Calculated properties

loss of the CH3CH(CH2)CH3 ligand from Al(CH3CH(CH2)CH3)Cl2* to form AlCl2* and CH3CH(CH2)CH3* on the Al-terminated (110) surface of Al3Ti
functional: rev-vdW-DF2
remark: the saddle has no imaginary mode on a rigid slab
TS Al···C distance (bond cleavage): 2.15 Å
q_ads(TS), net Bader charge: -1.21 e
ZPVE correction to the forward barrier height: -0.02 eV